DFT results

GaAlPSb in Pmm2 was studied in GGA-PBEsol, where its ΔH$_f$ equals -0.24 eV/atom. monoclinic Mo$_3$NbN$_4$ in No. 10 was studied in GGA-PBEsol (remark: doubtful: it includes the strain energy of another functional's geometry), where its ΔH$_f$ equals -0.79 eV/atom.